Formula	Symmetry	Theory	Onset of strong absorption (10 per μm) [eV]	Reflectance at 589 nm [%]	Refractive index at 589 nm	Extinction coefficient at 589 nm	Refractive index at 193 nm	Extinction coefficient at 193 nm
In2Ga2ZnCuO8	Pm	r²SCAN	3.281	13.13	2.134	0.066	1.995	0.517
NaAg$_{3}$Al$_{2}$B$_{2}$S$_{8}$	C2, No. 5	HSE	4.174	18.53	2.511	0.000	2.714	1.686